Zn6GaAl (P4/mmm, tetragonal) was studied in r2SCAN meta-GGA (remark: elastically unstable), where its stiffness matrix element C11 equals 156 GPa, its stiffness matrix element C12 equals 52.8 GPa, its stiffness matrix element C13 equals 47.7 GPa, its stiffness matrix element C33 equals 155 GPa, its stiffness matrix element C44 equals -7.4 GPa and its stiffness matrix element C66 equals -2.0 GPa. Within r2SCAN meta-GGA, Cu6ZnSn (P-6m2, hexagonal) is found to have a width of the photon-energy range with hyperbolic dispersion of 0.00 eV and an average interband contribution to Im(ε) in the 800–2500 nm range of 40. V6CrAl2 (P-3m1, trigonal) was studied in r2SCAN meta-GGA, where its paramagnetic Curie temperature θ_p equals -768 K. Mg2CuAl (P4mm, tetragonal) was studied in r2SCAN meta-GGA, where its real permittivity ε′ at 633 nm equals -27 and its ε″(633 nm) equals 21. Within r2SCAN meta-GGA, Y2PdCu3Ge4 (P-4m2, tetragonal) is found to have a heat of formation of -0.57 eV per atom. Ba2RuOF6 (Cc, monoclinic) was studied in r2SCAN meta-GGA, where its bulk modulus B equals 65 GPa. La2BiO5 (C2) was studied in r2SCAN meta-GGA, where its stiffness matrix element C46 equals -14.3 GPa. Rb5SbS4Br2 (Amm2, orthorhombic) was studied in r²SCAN+rVV10, where its energy offset between the first and second valence bands equals 0.04 eV.